gas-phase reaction Ru(cymene) + Si(OH)3(Si(OH)3) → Ru(Si(OH)3)2(cymene), second reactant: a molecular model of an oxygen vacancy, which is an Si-Si bond; surface modeled: silica; cymene: p-cymene | r²SCAN-D4//ωB97X-D3(BJ) (ωB97X-V for some structures) (remark: not checked against measurements; the new group bends back onto the metal, which a surface may not allow) | reaction enthalpy at 298 K -315.8 kJ/mol
Mo at the Σ7 (321)[-111] symmetric tilt grain boundary in fcc Ir, 1.21 solute atoms per nm² | RPBE (remark: the same calculation in r2SCAN missed its lab check; the solute's site lies off the boundary plane) | segregation energy from its most stable site in bulk Ir (negative if bound) (most stable site) -0.01 eV
Al(dmap)Cl adsorbed on Al-terminated NiAl(100), dmap: 1-dimethylamino-2-propoxide | optB88-vdW//rev-vdW-DF2 (remark: the same calculation in rev-vdW-DF2 missed its lab check) | formation energy (against Al(s), CH4(g), H2O(g), NH3(g), HCl(g) and H2(g)) -0.60 eV
a-Ga-Zn-O (cation ratio Ga:Zn = 1:2), O atom (bonded to 1 Ga and 3 Zn; 3.96 Å from the defect) at interstitial H (charge +1; as a hydroxyl; nearest metals Ga at 2.4 Å, Zn at 2.4 Å, Zn at 2.5 Å, Zn at 2.9 Å and Zn at 3.0 Å) | LAK on r²SCAN geometries (remark: such values missed their lab check; a learned potential made the glass; includes a lasting rearrangement of the glass; the sign means little, as η is near 1) | quadrupole coupling C_Q of ¹⁷O 2.71 MHz
Al4 cluster adsorbed on clean TaC(100), lowest form found, unreacted with the surface | RPBE (remark: the same calculation in r2SCAN+rVV10 missed its lab check) | binding energy per atom against isolated adatoms (positive if bound) 0.34 eV | energy to detach one atom as an isolated adatom 0.52 eV | energy per atom relative to the bulk metal 0.17 eV | binding energy per atom against free atoms (positive if bound) 2.99 eV | energy to split into adsorbed clusters of 2 and 2 atoms 0.28 eV
polar orthorhombic (Pca21) Hf$_{0.5}$Zr$_{0.5}$O$_2$ with Ca on 6.25% of the cation sites and Ta on 12.5% of the cation sites, stress-free, one quasi-random Hf13Zr13Ta4Ca2O64 cell | r2SCAN meta-GGA | mean static permittivity (at fixed strain) 25.3 | static permittivity along the long axis a (at fixed strain) 21.6 | static permittivity along b (at fixed strain) 28.0 | static permittivity along the polar axis c (at fixed strain) 26.3
reaction Al(N(CH3)2)(CH3)* → Al(N(CH3)2)* + CH3* on Al-terminated D023-ZrAl3(110) | harmonic transition-state theory on r²SCAN+rVV10//rev-vdW-DF2 (remark: the same calculation in rev-vdW-DF2 missed its lab check on barriers) | log10 of the forward rate constant in s⁻¹ (200 °C) 3.7 | log10 of the forward rate constant in s⁻¹ (300 °C) 5.2 | log10 of the forward rate constant in s⁻¹ (400 °C) 6.2 | log10 of the backward rate constant in s⁻¹ (300 °C, per site at unit coverages) 11.2
glassy Zr$_2$Al$_2$O$_7$, one H2 molecule, at one cell's bottleneck, centred 1.3 Å from the nearest atom of the undisturbed glass, closest contact H to O 1.61 Å | PBE0-D3(BJ) on r²SCAN+rVV10 geometries (remark: not checked against measurements; a learned potential made the glass; bonds of the glass change; for the intact gas, which may also react with the glass; the gas reacts beyond the saddle) | barrier to permeation (highest point of the easiest path through the glass, relative to the free gas) 2.04 eV | barrier to diffusion (highest point of the easiest path through the glass, relative to the lowest site) 1.61 eV
a-In-Ga-O (cation ratio In:Ga = 1:5), O atom (neighbours Ga at 1.80 Å (which has 4 O), Ga at 1.95 Å (5 O), Ga at 2.12 Å (4 O); 2.65 Å from the defect) at an O vacancy holding one H (charge 0; as H on metal; the missing O was bonded to 1 In and 2 Ga; nearest metals Ga at 1.8 Å, Ga at 2.2 Å, In at 2.2 Å, Ga at 2.9 Å and Ga at 3.3 Å) | LAK on r²SCAN geometries (remark: a learned potential made the glass; it may ionize in a larger cell; this form is never the stable one in HSE06) | net s spin on the atom (in its PAW sphere) 0.004 electrons | net p spin on the atom (in its PAW sphere) 0.037 electrons
4H-SiC(11-20) with 7.5 F per nm² adsorbed onto the initially bare surface, 1.07 nm² cell | rev-vdW-DF2//r²SCAN+rVV10 (remark: r2SCAN+rVV10 missed its lab check on level shifts) | shift of the vacuum level from the unmodified surface (against the potential deep in the slab) 1.18 eV
monoclinic ZrO$_2$, Be incorporated on the Zr sublattice (Be$_{Zr}$), charge -1, spin 1/2, about C1 symmetry, nucleus: Be with 3 O at 1.53 to 1.57 Å and 1 Zr at 2.61 Å, part of the defect, 3.27 Å from the atom with the most spin | r²SCAN on HSE06 geometries (remark: this charge is never the stable one) | isotropic ⁹Be hyperfine coupling a 0.10 MHz | axial ⁹Be hyperfine coupling b (A∥ = a + 2b) -0.23 MHz | quadrupole coupling eQVzz/h of ⁹Be 1.95 MHz | net spin on the atom (in its Voronoi cell) 0.000 electrons
a-In-Zn-O (cation ratio In:Zn = 2:1), O atom (bonded to 2 In and 2 Zn at 1.96 to 2.58 Å), defect-free, quenched sample 8 | HSE06 on r²SCAN geometries (remark: such values missed their lab check; a learned potential made the glass) | quadrupole coupling C_Q of ¹⁷O 2.90 MHz
gas-phase dissociative electron attachment e⁻ + VH(OEt)3 → VH(OEt)2⁻ + OEt | B2GP-PLYP-D3(BJ)//ωB97X-D3(BJ) (remark: not checked against measurements; a structure keeps a stray imaginary mode) | thermochemical threshold energy at 0 K 2.91 eV
RuCp2 adsorbed on Ru(10-15) precovered with 8.9 NH per nm², 1.69 nm² cell | rev-vdW-DF2 (remark: this method missed its lab check on clean surfaces; an adsorbed state may be short-lived; it binds differently on the clean surface) | change in adsorption energy from the clean surface (positive if weaker) 2.57 eV
Be/Ti co-doped rocksalt AlN with 25% Be and 25% Ti on the cation sites, stress-free, one quasi-random Al24Be12Ti12N48 cell | DFT-LDA (remark: the same calculation in r2SCAN+rVV10 missed its lab check) | energy relative to the wurtzite phase 110.3 meV per formula unit
wurtzite AlN in #186, Ga–vacancy complex (Ga$_{Al}$–V$_{N}$), net spin 0 μB at charge -1 and 1 μB at charge -2, in a metastable form at charge -1 | HISS (remark: this method missed its lab check) | transition level above valence band (-1/-2) 5.75 eV | transition level below conduction band (-1/-2) 0.86 eV